First-principles data

F6In2MgMn (Fm-3m, cubic)
functional: MACE-MPA-0 (machine-learned potential)
remark: without LO-TO splitting
maximum zone-center phonon frequency (no LO-TO splitting): 408 cm^-1

Ag2Ni3Y (P6/mmm, hexagonal)
functional: MACE-MPA-0 (machine-learned potential)
volume per atom: 16.5 A^3/atom